First-principles data

4H-SiC in P6₃mc, #186, vacancy–chlorine defect pair (V_Si–Cl_C), 4H polytype, charge 0, spin 1/2, on the hexagonal site of C and the quasi-cubic site of Si, about C1 symmetry, nucleus: C with 3 Si at 1.79 to 1.80 Å, 3.37 Å from the atom with the most spin by hybrid DFT (HSE06) => principal ¹³C hyperfine value (smallest in size) 14.1 MHz, principal ¹³C hyperfine value (middle in size) 14.2 MHz, principal ¹³C hyperfine value (largest in size) 50.5 MHz, core-polarization part of the isotropic ¹³C hyperfine coupling -13.6 MHz